Computed values

r2SCAN+D4 run on HgSb4Te7 (#164) finished: mean atomic volume = 32 A^3/atom